PBEsol run on tetragonal PdCu2Al3 (#123) finished: volume = 13.3 Å³/atom